V2Ti2C3 in C2/m, (010) face, 4.5 Å thin film
functional: HSE06 hybrid DFT
remark: doubtful: it includes the strain energy of another functional's geometry
E_surf: 3.58 J/m^2

Th3P4-type Th3Sb4
functional: r2SCAN meta-GGA
computed largest energy gap near the Fermi level: 0.256 eV
computed energy separation between the highest filled and lowest empty states: 0.256 eV

ScTaO4 in Pmn21, (100) surface, 3.9 Å film
functional: DFT (PBEsol)
E_surf: 0.48 J/m^2

Ni3Ru4Cu in P2/m
functional: HSE06 hybrid DFT
computed band-gap energy: 0.00 eV